r2SCAN+rVV10 predicts that the PrH2 (111)/K2Te (111) interface (remark: this method failed a lab check: work of separation) has a work of separation of 0.246 J/m².
r2SCAN+rVV10 gives the NiGe (001)/Cu (100) interface a work of separation of 2.70 J/m², a shortest distance across of 2.30 Å and a contact potential of -0.221 eV.
r2SCAN+rVV10 gives I4/mmm In(110) on R-3m KPrTe2(10-14) (remark: this method failed a lab check: work of separation) a work of separation of 0.454 J/m².
r2SCAN+rVV10 predicts that the BaO-terminated cubic perovskite-structured BaZrO3 (001)–In (101) interface (remark: this method failed a lab check: a work of adhesion's change between two substrates) has a work of separation of 0.680 J/m², a work of adhesion (at most twice the metal's surface energy) of 0.677 J/m² and a contact angle of 71.9 degrees.